1. Ti5Si3 (pentatitanium trisilicide) in P6_3/mcm, carbon at an interstitial site (C_i), CH4/H2 atmosphere at 1 bar per gas, in the absence of compound formation: r2SCAN+rVV10 on rescaled r2SCAN geometries (remark: not checked against measurements; beyond the dilute limit, so only a formal value) log10 of the carbon solubility (atoms per host atom) at 100 °C 21.2, log10 of the carbon solubility (atoms per host atom) at 400 °C 13.7, log10 of the carbon solubility (atoms per host atom) at 800 °C 10.5